DFT results

Task: estimate the r²SCAN+U shifted to the HSE06 gap result for BaWF7 [P21/m].
Answer: theoretical energy difference ΔE (absorption onset minus band gap) 3.24 eV, direct optical absorption onset E_onset at 10 μm⁻¹ 6.30 eV, direct-transition absorption coefficient α(589 nm) 0.73 per μm and ideal solar cell efficiency for a 0.5 μm thick absorber with direct absorption only 2.3 %

Q: What does r²SCAN+U shifted to the HSE06 gap give for CuFeV2O7 [C2]?
A: The theoretical energy difference ΔE (absorption onset minus band gap) is 0.02 eV, the direct optical absorption onset E_onset at 10 μm⁻¹ is 1.43 eV, the direct-transition absorption coefficient α(589 nm) is 15 per μm and the ideal solar cell efficiency for a 0.5 μm thick absorber with direct absorption only is 33.0 %.